compound; system; functional; remark; result
amorphous Si₂N₂O surface with NH₂, OH and NH densities of 1.7, 3.4 and 3.4 nm⁻², respectively; C atom (bonded to H, O and C, and to N of the surface) of intact adsorbed butanal, at a coverage of 0.85/nm²; PBEsol ΔSCF on r2SCAN+rVV10 geometries; "its lab check passed, but had no case like this; one small patch, and a learned potential made the glass; the surface is metastable, as it has a lower form"; core-level C 1s binding energy (from the vacuum level of the adsorbate-free surface, calibrated to one measured line) 292.42 eV
Pt(MeCp)Me3 adsorbed on chlorinated rutile TiO2(110), with 2.6 terminal Cl and 2.6 bridging Cl per nm²; associative (non-dissociative) adsorption at 0.87 nm⁻²; rev-vdW-DF2//r2SCAN+rVV10; "not checked against measurements; depends on the slab's thickness"; adsorption energy (negative if bound) -0.85 eV